Computed values

- thermal ALD of Mo on Mo(321) from MoO2I2, then SiH4, doses: 10 Pa for 2 s then 100 Pa for 10 s, with 5 s purges: a mean-field microkinetic model on rev-vdW-DF2 (worse than guessing on published processes) (remark: this model missed its lab check; every site acts as a step edge in the model; some by-products' volatility is assumed; saturation is unsure, as dense layers rebuild the surface; no growth of Mo, with solid SiO2 favoured; that may be false, as this functional puts deposition too far uphill; the precursor alone deposits more if its residues can form a compound) net Mo GPC at 300 °C 0.00 atoms/nm²